First-principles data

Compound	Space group	Case	Functional	Remark	Result
BaPt$_{2}$Au$_{3}$	P6/mmm	-	HSE06	-	volume per atom 21.0 Å³/atom
(001)-oriented YP$_{5}$ surface	P2$_{1}$/m	slab thickness = 10.3 Å	LDA	doubtful: it includes the strain energy of another functional's geometry	specific surface energy 1.52 J m⁻²
MgHgS2	Cm	-	HSE06	-	formation energy from the elements -0.91 eV per atom
(001)-oriented Pb$_{7}$Se$_{6}$Te surface	C2/m	slab thickness = 9.6 Å	HISS	doubtful: it includes the strain energy of another functional's geometry	specific surface energy 0.26 J m⁻²
Zr$_{2}$S$_{3}$	R$\bar{3}$	Hf-on-Zr substitution (site 2 of 3), substituted fraction x = 1/16	PET-MAD-S 1.6 (machine-learned potential)	-	energy of substitution 0.19 eV
monoclinic Ga₄TeSeS₂	Cm, no. 8	-	HLE16	-	electron effective mass 0.28 m₀
PdNi$_{3}$In$_{6}$	P3m1	neutral In monovacancy (site 4 of 6), 30-atom simulation cell, with respect to the elemental phases	MACE-MPA-0 (machine-learned potential)	-	ΔE$_{f}$ 1.01 eV
(100)-oriented Sc$_{2}$Si$_{3}$ surface	Fdd2	slab thickness = 9.0 Å	N12-SX	-	calculated bandgap 0.00 eV
ordered Sn$_{0.2}$Ge$_{0.8}$	C2/m	-	LDA	doubtful	density of states within about 0.4 eV of the Fermi energy 0.147 states/eV per atom
TiHfCN	Pmm2	Sn substituting for Ti (next to 2 C and 4 N), 1 in 8	rev-vdW-DF2	-	density of states within about 0.4 eV of the Fermi energy 0.292 states/eV per atom
ZnPS$_{3}$	-	neutral P monovacancy in a sheet, supercell of 30 atoms	HSE06	-	calculated maximum bandgap in the neighbourhood of the Fermi energy 1.307 eV; calculated energy of the lowest unoccupied state relative to the highest occupied state 1.221 eV; net spin magnetisation per cell 1 μ_B; largest atomic spin magnetic moment 0.183 μ_B
double perovskite Sr$_{2}$AlSbO$_{6}$	-	neutral Sr monovacancy, 40-atom simulation cell, with respect to the elemental phases	LAK	doubtful: it includes the strain energy of another functional's geometry	ΔE$_{f}$ 9.29 eV